First-principles data

When SrY<sub>2</sub>Te<sub>4</sub> [P2/m, no. 10] is calculated with r2SCAN+rVV10, the volume is 36.4 Å³/atom.